Calculated properties

Mn$_{13}$Pd$_{7}$Zn in C2, monoclinic / r2SCAN meta-GGA / site magnetic moment (max.) 4.03 μB / μ_0M_s 0.00 T / absolute value of the spin polarization at E$_{F}$ 0.00 % / magnetic energy difference ΔE = E$_{other}$ − E$_{FM}$ (lowest-energy other order) -259 meV per magnetic atom
MnN$_{5}$Zr$_{3}$ in C2/m, monoclinic / r2SCAN+rVV10 / site magnetic moment (max.) 3.18 μB / μ_0M_s 0.00 T / absolute value of the spin polarization at E$_{F}$ 0.00 % / magnetic energy difference ΔE = E$_{other}$ − E$_{FM}$ (lowest-energy other order) -45 meV per magnetic atom
ordered Zr$_{2.5}$Ti$_{0.5}$N in P-6m2, hexagonal / r2SCAN meta-GGA (remark: the magnetic order is undecided) / site magnetic moment (max.) 0.35 μB / μ_0M_s 0.04 T / absolute value of the spin polarization at E$_{F}$ 8 % / magnetic energy difference ΔE = E$_{other}$ − E$_{FM}$ (lowest-energy other order) 0.0 meV per magnetic atom
Ca$_{5}$P$_{4}$V in P1, triclinic / r2SCAN meta-GGA / site magnetic moment (max.) 2.04 μB / μ_0M_s 0.00 T / magnetic energy difference ΔE = E$_{other}$ − E$_{FM}$ (lowest-energy other order) -3 meV per magnetic atom
CoPdZn$_{2}$ in I4/mmm, tetragonal / r2SCAN meta-GGA / site magnetic moment (max.) 1.85 μB / μ_0M_s 0.00 T / absolute value of the spin polarization at E$_{F}$ 0.00 % / magnetic energy difference ΔE = E$_{other}$ − E$_{FM}$ (lowest-energy other order) -68 meV per magnetic atom
Hf3Mn2GaN in Fd-3m / r2SCAN meta-GGA / site magnetic moment (max.) 3.39 μB / μ_0M_s 0.00 T / absolute value of the spin polarization at E$_{F}$ 0.00 % / magnetic energy difference ΔE = E$_{other}$ − E$_{FM}$ (lowest-energy other order) -76 meV per magnetic atom
AlB$_{4}$Fe$_{2}$Mn$_{2}$ in Immm, orthorhombic / DFT (PBEsol) / site magnetic moment (max.) 1.47 μB / μ_0M_s 0.80 T / absolute value of the spin polarization at E$_{F}$ 2 % / magnetic energy difference ΔE = E$_{other}$ − E$_{FM}$ (lowest-energy other order) 15 meV per magnetic atom
AlCu$_{2}$FeO$_{4}$ in P-3m1, trigonal / r2SCAN+U / site magnetic moment (max.) 3.97 μB / μ_0M_s 0.00 T / magnetic energy difference ΔE = E$_{other}$ − E$_{FM}$ (lowest-energy other order) -3 meV per magnetic atom
Al$_{2}$O$_{6}$Ru in P4$_{2}$/mnm, tetragonal / r2SCAN+U / site magnetic moment (max.) 1.37 μB / μ_0M_s 0.28 T / absolute value of the spin polarization at E$_{F}$ 80 % / magnetic energy difference ΔE = E$_{other}$ − E$_{FM}$ (lowest-energy other order) 28 meV per magnetic atom
Ca3ZnCoO6 in C2/c / r2SCAN+U (remark: the magnetic order is undecided) / site magnetic moment (max.) 2.30 μB / μ_0M_s 0.27 T / magnetic energy difference ΔE = E$_{other}$ − E$_{FM}$ (lowest-energy other order) 0.0 meV per magnetic atom
InN$_{3}$W in R3m, rhombohedral / r2SCAN meta-GGA (remark: the magnetic order is undecided) / site magnetic moment (max.) 0.16 μB / μ_0M_s 0.07 T / absolute value of the spin polarization at E$_{F}$ 57 % / magnetic energy difference ΔE = E$_{other}$ − E$_{FM}$ (lowest-energy other order) 2 meV per magnetic atom
SrFe2S4 in I422 / r2SCAN meta-GGA / site magnetic moment (max.) 3.30 μB / μ_0M_s 0.00 T / magnetic energy difference ΔE = E$_{other}$ − E$_{FM}$ (lowest-energy other order) -561 meV per magnetic atom
Co$_{10}$Fe$_{7}$Ge$_{2}$Sn in I4/mmm, tetragonal / r2SCAN meta-GGA / site magnetic moment (max.) 3.16 μB / μ_0M_s 1.83 T / absolute value of the spin polarization at E$_{F}$ 22 % / magnetic energy difference ΔE = E$_{other}$ − E$_{FM}$ (lowest-energy other order) 71 meV per magnetic atom
Ag$_{2}$CuO$_{4}$P in P2$_{1}$/c, monoclinic / r2SCAN+rVV10 (remark: the magnetic order is undecided) / site magnetic moment (max.) 0.68 μB / μ_0M_s 0.00 T / absolute value of the spin polarization at E$_{F}$ 0.00 % / magnetic energy difference ΔE = E$_{other}$ − E$_{FM}$ (lowest-energy other order) -1 meV per magnetic atom
B$_{2}$La$_{3}$ in Pm, monoclinic / r2SCAN meta-GGA / site magnetic moment (max.) 0.26 μB / μ_0M_s 0.03 T / absolute value of the spin polarization at E$_{F}$ 4 %
Sb$_{4}$Sc$_{3}$Sr$_{3}$ in C2/m, monoclinic / r2SCAN meta-GGA (remark: the magnetic order is undecided) / site magnetic moment (max.) 0.57 μB / μ_0M_s 0.04 T / absolute value of the spin polarization at E$_{F}$ 87 % / magnetic energy difference ΔE = E$_{other}$ − E$_{FM}$ (lowest-energy other order) 0.0 meV per magnetic atom
AlBiNi$_{2}$O$_{6}$ in C2, monoclinic / r2SCAN+U+rVV10 / site magnetic moment (max.) 1.64 μB / μ_0M_s 0.00 T / magnetic energy difference ΔE = E$_{other}$ − E$_{FM}$ (lowest-energy other order) -2 meV per magnetic atom
CoTe$_{5}$Zn$_{3}$ in P2$_{1}$, monoclinic / r2SCAN+rVV10 (remark: the magnetic order is undecided) / site magnetic moment (max.) 2.29 μB / μ_0M_s 0.05 T / absolute value of the spin polarization at E$_{F}$ 74 % / magnetic energy difference ΔE = E$_{other}$ − E$_{FM}$ (lowest-energy other order) 0.0 meV per magnetic atom
Cu$_{5}$Nd$_{4}$O$_{11}$ in C2/m, monoclinic / r2SCAN+U (remark: 4f moments left out) / site magnetic moment (max.) 0.61 μB / μ_0M_s 0.00 T
F$_{7}$InPd$_{2}$ in P-1, triclinic / r2SCAN meta-GGA / site magnetic moment (max.) 1.40 μB / μ_0M_s 0.00 T / magnetic energy difference ΔE = E$_{other}$ − E$_{FM}$ (lowest-energy other order) -46 meV per magnetic atom
O$_{5}$Ti$_{2}$Zr in P2$_{1}$/c, monoclinic / r2SCAN+U / site magnetic moment (max.) 0.65 μB / magnetic energy difference ΔE = E$_{other}$ − E$_{FM}$ (lowest-energy other order) -14 meV per magnetic atom
Ag2BiGeO5 in P21/c / r2SCAN+rVV10 / site magnetic moment (max.) 0.42 μB / μ_0M_s 0.00 T / magnetic energy difference ΔE = E$_{other}$ − E$_{FM}$ (lowest-energy other order) -7 meV per magnetic atom
CuO$_{5}$Zr$_{2}$ in P-1, triclinic / r2SCAN meta-GGA / site magnetic moment (max.) 0.61 μB / μ_0M_s 0.00 T / magnetic energy difference ΔE = E$_{other}$ − E$_{FM}$ (lowest-energy other order) -59.8 meV per magnetic atom
VMn5C3 in P2/m / r2SCAN meta-GGA (remark: the magnetic order is undecided) / site magnetic moment (max.) 2.61 μB / μ_0M_s 1.60 T / absolute value of the spin polarization at E$_{F}$ 9 % / magnetic energy difference ΔE = E$_{other}$ − E$_{FM}$ (lowest-energy other order) 0.0 meV per magnetic atom
FeN in Fm-3m / r2SCAN meta-GGA / site magnetic moment (max.) 3.58 μB / μ_0M_s 0.00 T / absolute value of the spin polarization at E$_{F}$ 0.00 % / magnetic energy difference ΔE = E$_{other}$ − E$_{FM}$ (lowest-energy other order) -62.4 meV per magnetic atom
MgV5O12 in P1 / HSE06 hybrid DFT (remark: the magnetic order is undecided) / site magnetic moment (max.) 1.47 μB / μ_0M_s 0.14 T / magnetic energy difference ΔE = E$_{other}$ − E$_{FM}$ (lowest-energy other order) 0.0 meV per magnetic atom
CuHf$_{2}$O$_{5}$ in P1, triclinic / r2SCAN meta-GGA / site magnetic moment (max.) 0.58 μB / μ_0M_s 0.00 T / magnetic energy difference ΔE = E$_{other}$ − E$_{FM}$ (lowest-energy other order) -59 meV per magnetic atom
Ba$_{3}$H$_{6}$LaO$_{12}$Sr$_{2}$Ti$_{6}$ in P-6m2, hexagonal / r2SCAN meta-GGA (remark: the magnetic order is undecided) / site magnetic moment (max.) 0.65 μB / μ_0M_s 0.00 T / absolute value of the spin polarization at E$_{F}$ 0.00 %
Mg3MnScN4 in Cm / r2SCAN meta-GGA / site magnetic moment (max.) 3.25 μB / μ_0M_s 0.00 T / magnetic energy difference ΔE = E$_{other}$ − E$_{FM}$ (lowest-energy other order) -35 meV per magnetic atom
YAu3O3 in P21/m / r2SCAN meta-GGA (remark: the magnetic order is undecided) / site magnetic moment (max.) 0.17 μB / μ_0M_s 0.00 T / absolute value of the spin polarization at E$_{F}$ 0.00 % / magnetic energy difference ΔE = E$_{other}$ − E$_{FM}$ (lowest-energy other order) -2 meV per magnetic atom
LiMnMoO4F in P-1 / r2SCAN meta-GGA / site magnetic moment (max.) 4.13 μB / μ_0M_s 0.00 T / magnetic energy difference ΔE = E$_{other}$ − E$_{FM}$ (lowest-energy other order) -22 meV per magnetic atom
Y2RuO5 in P42/m / r2SCAN meta-GGA / site magnetic moment (max.) 1.11 μB / μ_0M_s 0.00 T / magnetic energy difference ΔE = E$_{other}$ − E$_{FM}$ (lowest-energy other order) -16 meV per magnetic atom